formula, system, functional, remark, zero-phonon line for electron capture in charge state 0 [eV], structural relaxation energy after a defect of charge 0 captures an electron [eV], average vibrational quantum for electron capture by a centre of charge 0 [meV], lower-bound estimate of the Huang–Rhys parameter S for electron trapping in charge state 0, classical electron capture barrier for charge state 0 [eV], PL peak position for radiative electron capture by the 0 charge state [eV]
corundum (Al2O3), point defect Mg_{Al}, DD-RSH-CAM, further charges may be stable, 7.83, 1.76, 75, 23.6, 5.24, 6.07